Simulation summary

formula, symmetry, case, method, remark, result
hydroxylated (111) surface of MgO with a bridging OH coverage of 13.1 nm⁻², -, "Hf atom (bonded to 4 N, and to O of the surface) of intact adsorbed Hf(NMe2)4, at a coverage of 1.09/nm²", r²SCAN ΔSCF on r²SCAN+rVV10 geometries, not checked against measurements; less sure for a transition metal in a compound, Hf 4f7/2 binding energy shift relative to Hf bonded to 4 N in gas-phase Hf(NMe2)4 -1.43 eV; ΔBE_initial(Hf 4f7/2) vs. Hf bonded to 4 N in gaseous Hf(NMe2)4 -0.62 eV; ΔBE_FS of Hf 4f7/2 relative to Hf bonded to 4 N in gaseous Hf(NMe2)4 -0.81 eV
α-quartz SiO2, P3221, "C on O's site next to a vacancy of O, net spin 2 μB at charge 0 and 1 μB at charge -1", HSE06, the spin is unsure, charge-state transition level (-/0) referenced to the VBM 4.36 eV; charge-state transition level (-/0) under the CBM 3.46 eV
amorphous oxide with a metal composition of In:Ga:Zn = 2:3:1, -, "O atom (of a hydroxyl; neighbours In at 2.15 Å (which has 6 O), In at 2.24 Å (6 O), In at 2.39 Å (5 O); H at 0.981 Å; 0.98 Å from the defect) at interstitial H (charge +1; as a hydroxyl; nearest metals Ga at 2.6 Å, In at 2.6 Å, Ga at 2.7 Å, In at 2.8 Å and In at 3.0 Å), broadened by 1 eV, energy scale aligned to the experimental peak of ZnO", r²SCAN with a full core hole, such values missed their lab check; a learned potential made the glass, O K-edge absorption onset at a cross section of 0.25 Mb 533.39 eV; center of gravity of the O K-edge absorption from 528 to 548 eV 539.30 eV; photon energy of the 1st of 2 absorption maxima at the oxygen K edge 538.2 eV; O K-edge photoabsorption peak location (no. 2 of 2) 543.6 eV
a free-standing (101) film of 6 cation layers cut from tetragonal (P42/nmc) ZrO2, -, "indexed on a 3.6 × 3.6 × 5.2 Å cell, bare, doped with 2 Ga for Zr and 1 O vacancy per 45 Å² cell, dopants in the middle layers", one-shot HSE06 on r²SCAN+rVV10 orbitals and geometries, not checked against measurements; the doped film is only metastable, "incorporation energy per Ga dopant from β-Ga2O3, with monoclinic ZrO2 as by-product 0.920 eV per Ga"
4H-SiC, -, "gallium–silicon complex (Ga(Si)–Si(C)), 4H polytype, charge 0, spin 1/2, on the hexagonal site of Si and the quasi-cubic site of C, about Cs symmetry, nucleus: Si with 3 C at 1.87 to 1.88 Å and 1 Si at 2.15 Å, 2.15 Å from the atom with the most spin, mean of 2 alike", DD-PBE0 on HSE06 geometries, the isotropic part lacks core polarization, isotropic ²⁹Si hyperfine parameter A_iso 6.45 MHz; silicon-29 dipolar hyperfine coupling constant (A∥ − A_iso)/2 -2.81 MHz
single In vacancy near where Al2O3 meets the As-terminated (001) face of In0.5Ga0.5As, -, "d = 8.4 Å from interface 2 into In0.5Ga0.5As, bottom As-terminated (001) face of In0.5Ga0.5As facing Al2O3, 4-fold As coordination", TASK, one site in one model; a metastable level in HSE06; the defect moves or rebonds away from this site; the same calculation in HSE06 missed its lab check, thermodynamic charge transition level ε(+3/+2) referenced to the In0.5Ga0.5As valence band maximum 0.00 eV
amorphous gallium zinc oxide with an atomic Ga:Zn ratio of 5:1, -, "O atom (bonded to 3 Ga; 3.33 Å from the defect) at interstitial H (charge -1; as a hydroxyl; nearest metals Ga at 2.5 Å, Zn at 2.6 Å, Ga at 2.7 Å, Zn at 2.8 Å and Ga at 3.0 Å)", HSE06 on r²SCAN geometries, such values missed their lab check; a learned potential made the glass; metals trap two of the electrons, oxygen-17 quadrupolar coupling C_Q 4.71 MHz
cubic Sc2O3, Ia-3, "zinc interstitial (Zn(i)), in the lowest-lying minimum on its diffusion path", r2SCAN, not checked against measurements, "lowest diagonal component of the elastic dipole tensor in its principal axes, for charge state +2 and a Fermi level at the valence band edge (positive if it swells the crystal) 7.1 eV; elastic dipole P_mid (intermediate eigenvalue, positive for outward expansion of the crystal), charge +2, EF = VBM 7.1 eV; largest elastic dipole eigenvalue at charge +2, Fermi energy at the valence-band maximum (positive if the lattice expands) 9.5 eV"